crystal, case, theory, remark, result
aqueous cleavage of the Si-O bond of SiF3-OAl(OH)3⁻ (a cluster model of a silicate of Al) by HF with H3O⁺, "3 further explicit waters, etchant at 1 mol/L, its parts already together, associative path", ωB97M-V/SMD//B3LYP-D4, "this method missed its lab check; the change with temperature is unreliable; the metal has fewer neighbors than in many solids, so may react far more easily than its film; the metal may hold too few waters; forms with a further bridge, which can be much lower, were left out", maximum Gibbs energy rise from the reactants or any minimum to a later transition state at 80 °C 41.4 kJ mol⁻¹; log10(k_Eyring/s⁻¹) per bond at 80 °C with 1 mol/L pre-associated etchant 6.8
reaction of aqueous OH⁻ with Si(SiH3)3-Br (a cluster model of Si after halogen etching) that breaks the Si-Br bond, "6 further explicit waters, etchant at 1 mol/L, direct path with no adduct", ωB97M-V/SMD//B3LYP-D4, "this method missed its lab check; the change with temperature is unreliable; rough, as its top isn't a saddle", "maximum Gibbs energy rise from the reactants or any minimum to a later transition state at 80 °C 39.2 kJ mol⁻¹; log10 k (Eyring, per bond, k in s⁻¹, 80 °C, 1 M etchant) 7.1"